AgCd2AlO4 [I-42m], (100) surface, 12.6 Å film
functional: DFT-PBEsol
ionization energy: 6.8 eV

La4YIn5 [P4/mmm], (101) surface, 11.2 Å film
functional: vdW-DF3-opt1
work function: 3.4 eV

Sc3PdAg3O8 [C2/m], neutral Sc vacancy (site 2 of 2), 30-atom cell
functional: DFT (LDA)
remark: doubtful: the moment doesn't fit the electron count, so bands are partly filled on this k-mesh
net spin moment of the cell: 2.244 μB
largest spin moment on one atom: 0.593 μB

Zr4S5SeTe2 [Pm]
functional: r2SCAN+D3(BJ)
lattice constant a: 9.056 Å
lattice constant b: 3.764 Å
lattice constant c: 9.077 Å

La8Ir3RhAu3 [R-3m], neutral Ir vacancy, 30-atom cell
functional: DFT-PBEsol
density of states within about 0.4 eV of the Fermi level: 0.679 states/eV per atom

ReMoS₂Se₂ [Pm, monoclinic], 2D sheet, 2-layer-thick film
functional: r2SCAN+D3(BJ)
density of states within about 0.2 eV of the Fermi level: 0.498 states/eV per atom

AlZnNb₄C₂ [P-6m2, hexagonal]
functional: OFR2
density of states within about 0.4 eV of the Fermi level: 0.445 states/eV per atom

VMgO₃ [Cmcm, orthorhombic]
functional: TM
remark: doubtful
mean electron effective mass: 2.23 m_e